We ran r²SCAN+rVV10 on Rb2AgAuBr6 (I4/mmm) and found that its average Bader volume per Rb atom is 31.1 Å³, its average Bader volume per Ag atom is 18.0 Å³, its average Bader volume per Au atom is 19.8 Å³ and its average Bader volume per Br atom is 36.5 Å³.
We ran r2SCAN meta-GGA on In2CdMg3Gd2La (#38) and found that its average Bader volume per La atom is 26.3 Å³, its average Bader volume per Gd atom is 22.6 Å³, its average Bader volume per Mg atom is 10.1 Å³, its average Bader volume per Cd atom is 49.2 Å³ and its average Bader volume per In atom is 44.6 Å³.